Calculated properties

DFT-PBEsol run on orthorhombic Cr3CAs (Cmcm, no. 63), neutral V_Cr (15-fold site), 30-atom cell (remark: not the ground state; doubtful: the cells may be in different spin or electronic states, so their differences needn't come from the stated change) finished: density of states within about 0.4 eV of the Fermi energy = 0.915 states/eV per atom, spin polarisation of the electronic states near the Fermi level = 6.60 %, net spin magnetisation per cell = 1.763 μ_B, maximum atom-resolved spin moment = 0.986 μ_B
HSE06+D3(BJ) run on trigonal NbW3S6Te2 (P3m1, no. 156), I_S (site 2 of 6), 1 in 18 finished: density of states within about 0.4 eV of the Fermi energy = 0.132 states/eV per atom
DFT-HSE06 run on Cr3GeC (Cmcm) (remark: doubtful: the cell isn't fully relaxed) finished: density of states within about 0.4 eV of the Fermi energy = 0.284 states/eV per atom, spin polarisation of the electronic states near the Fermi level = 1.74 %, maximum atom-resolved spin moment = 3.153 μ_B
DFT-PBEsol run on orthorhombic InSe (indium monoselenide) (Pmmn, no. 59), Cd_In (6-fold site), 1 in 12 finished: density of states within about 0.4 eV of the Fermi energy = 0.146 states/eV per atom
optB88-vdW run on tetragonal Pd2Au2Bi (P4/mbm, no. 127) finished: density of states within about 0.4 eV of the Fermi energy = 0.437 states/eV per atom
DFT-HSE06 run on hexagonal Pt2B (P6_3/mmc, no. 194), Ti_Pt, 1 in 16 finished: density of states within about 0.4 eV of the Fermi energy = 0.339 states/eV per atom
LAK run on Sc2BiSe (R3m), neutral Se vacancy, 28-atom cell finished: density of states within about 0.4 eV of the Fermi energy = 0.606 states/eV per atom
r2SCAN+D3(BJ) run on trigonal TaMo3S7Te (P3m1, no. 156), Sb_S (site 1 of 7), 1 in 28 finished: density of states within about 0.4 eV of the Fermi energy = 0.181 states/eV per atom
DFT-PBEsol run on tetragonal La2PoTe (P4/mmm, no. 123) finished: density of states within about 0.4 eV of the Fermi energy = 0.698 states/eV per atom, ΔH_mix relative to LaPo (Fm-3m) and LaTe (Fm-3m) = 8.020 meV/atom
DFT-PBEsol run on SbAgSe2 (R-3m) finished: density of states within about 0.4 eV of the Fermi energy = 0.181 states/eV per atom
DFT-r2SCAN run on triclinic Sc5GeTe5 (P-1, no. 2), I_Te (site 3 of 3), 1 in 15 finished: density of states within about 0.4 eV of the Fermi energy = 0.357 states/eV per atom
HSE06+D3(BJ) run on trigonal ZrPtSe2Te2 (P3m1, no. 156), I_Se (next to 3 Zr), 1 in 8 finished: density of states within about 0.4 eV of the Fermi energy = 0.206 states/eV per atom
DFT-r2SCAN run on filled skutterudite YRu4P12, Cl_P, 1 in 24 finished: density of states within about 0.4 eV of the Fermi energy = 0.106 states/eV per atom
DFT-PBEsol run on orthorhombic La2Au3Ag (Fmmm, no. 69), Hg_Au (site 1 of 2), 1 in 18 finished: density of states within about 0.4 eV of the Fermi energy = 0.729 states/eV per atom
DFT-PBEsol run on monoclinic Sn3Ge8Si3 (Cm, no. 8), In_Ge (site 5 of 8), 1 in 16 (remark: doubtful: it relaxed to a cell whose proportions differ from the given one's by over 8%) finished: density of states within about 0.4 eV of the Fermi energy = 0.145 states/eV per atom
HISS run on 1T-zirconium ditelluride, Na_Zr, 1 in 9 finished: density of states within about 0.4 eV of the Fermi energy = 0.281 states/eV per atom
r2SCAN+D3(BJ) run on monoclinic ZrTaSn2S8 (P2/m, no. 10) finished: density of states within about 0.4 eV of the Fermi energy = 0.235 states/eV per atom
DFT-r2SCAN run on Ca2Cu4AlGe3 (C222), Co substituting for Cu (site 2 of 3), 1 in 12 finished: density of states within about 0.4 eV of the Fermi energy = 0.390 states/eV per atom, spin polarisation of the electronic states near the Fermi level = -2.57 %, net spin magnetisation per cell = 1.476 μ_B, maximum atom-resolved spin moment = 1.400 μ_B
DFT-PBEsol run on tetragonal Zr2PtNi3Si4 (P-4m2, no. 115) finished: density of states within about 0.4 eV of the Fermi energy = 0.460 states/eV per atom
AM05 run on γ-Ni31Si12, neutral V_Ni (site 8 of 8), 43-atom cell finished: density of states within about 0.4 eV of the Fermi energy = 0.696 states/eV per atom
r2SCAN+rVV10 run on corundum-type vanadium sesquioxide (R-3c, no. 167), H_O, 1 in 24 finished: density of states within about 0.4 eV of the Fermi energy = 0.430 states/eV per atom, spin polarisation of the electronic states near the Fermi level = 98.97 %, net spin magnetisation per cell = 33 μ_B, maximum atom-resolved spin moment = 1.759 μ_B
DFT-PBEsol run on SrCa3Pt (Pm-3m), neutral Sr vacancy, 40-atom cell finished: density of states within about 0.4 eV of the Fermi energy = 0.687 states/eV per atom
DFT-r2SCAN run on tetragonal TaCu2Zn3 (P4/mmm, no. 123), neutral V_Zn (14-fold site), 24-atom cell finished: density of states within about 0.4 eV of the Fermi energy = 0.364 states/eV per atom
SOGGA run on orthorhombic La5Sn3O (Fmmm, no. 69) finished: density of states within about 0.4 eV of the Fermi energy = 0.806 states/eV per atom